DFT results

Within HSE06 hybrid DFT, La2Ta2O7F2 (C2/m) is found to have a calculated minimum direct band gap of 5.04 eV, a calculated band gap with SOC of 4.61 eV and a calculated lowest direct energy gap with spin–orbit effects of 4.97 eV. Within HSE06 hybrid DFT, K₂Ni(CO₃)₂·4H₂O (P2₁/c) is found to have a calculated minimum direct band gap of 6.24 eV. Within HSE06 hybrid DFT, TlRbCO₃ (C2/m) is found to have a calculated minimum direct band gap of 3.85 eV, a calculated band gap with SOC of 3.74 eV and a calculated lowest direct energy gap with spin–orbit effects of 3.77 eV. Within HSE06 hybrid DFT, FeP₄O₁₂ (P2₁) is found to have a calculated minimum direct band gap of 1.42 eV. LuHS (P6̄m2) was studied in HSE06 hybrid DFT, where its calculated minimum direct band gap equals 2.98 eV and its calculated band gap with SOC equals 2.28 eV. Within HSE06 hybrid DFT, CaZrWO6 (P-31c) is found to have a calculated minimum direct band gap of 5.04 eV, a calculated band gap with SOC of 4.94 eV and a calculated lowest direct energy gap with spin–orbit effects of 4.95 eV. Within HSE06 hybrid DFT, Ca3Fe3SbSi2O14 (P321) is found to have a calculated minimum direct band gap of 4.26 eV and a calculated band gap with SOC of 4.07 eV. HgSiSe3 (P-1) was studied in HSE06 hybrid DFT, where its calculated minimum direct band gap equals 2.32 eV, its calculated band gap with SOC equals 2.26 eV and its calculated lowest direct energy gap with spin–orbit effects equals 2.31 eV. Within r²SCAN+rVV10, C₂₀H₁₆O₂ (P1̄) is found to have a calculated minimum direct band gap of 2.13 eV. Mn₂Li₁₄Se₉ (P3̄) was studied in r2SCAN meta-GGA, where its calculated minimum direct band gap equals 2.86 eV. Within HSE06 hybrid DFT, Ag₂TmDyTe₄ (Cmm2) (remark: 4f levels left out) is found to have a calculated minimum direct band gap of 1.43 eV, a calculated band gap with SOC of 1.34 eV and a calculated lowest direct energy gap with spin–orbit effects of 1.36 eV. Ta3SeBr4Cl3 (P3m1) was studied in HSE06 hybrid DFT, where its calculated minimum direct band gap equals 1.64 eV, its calculated band gap with SOC equals 1.64 eV and its calculated lowest direct energy gap with spin–orbit effects equals 1.64 eV.